Calculated properties

rhombohedral Ba₂PCl in R3̄m, rhombohedral (+3% (101̄0) biaxial strain, out-of-plane dimension fixed) was studied in DFT-PBEsol, where its ΔE vs. the undeformed cell equals 11.71 meV per atom and its mean in-plane stress σ∥ (positive = tensile) equals 1.795 GPa.

Within DFT-PBE, Ta3W2Ru5 in P2/m (+2% biaxial strain in the (001) plane, other dimensions held) is found to have an average DOS within approximately ±0.2 eV of the Fermi level of 0.627 states/eV per atom and a mean in-plane stress σ∥ (positive = tensile) of 10.69 GPa.